DFT results

rev-vdW-DF2//r²SCAN+rVV10 gives gaseous GaF2(OCH3) (remark: only r2SCAN+rVV10 has a lab check's verdict) a ΔE<sub>dimerization</sub> per dimer (negative if bound) of -2.17 eV. r²SCAN+rVV10 gives gaseous AlFBr2 a ΔE<sub>dimerization</sub> per dimer (negative if bound) of -2.03 eV. r²SCAN+rVV10 predicts that gaseous InI3 has a ΔE<sub>dimerization</sub> per dimer (negative if bound) of -1.11 eV.